crystal & method & result \\
\hline
ZnO (10-10)–NiGe interface & DFT (r2SCAN) & energy per unit interface area 1.05 J/m² \\
TiRu (100)/SrSi6N8 (100) interface & r²SCAN+rVV10 & d_min (film–substrate) 1.91 Å; interface dipole potential step ΔV -0.73 eV \\